First-principles data

Ba-Sr-In compound Ba$_{6}$SrIn$_{2}$ (C2/m, No. 12) | r²SCAN | calculated band gap 0.0 eV
Cs3Rb3VBr8 (R-3m) | HSE06 | calculated band gap 3.5 eV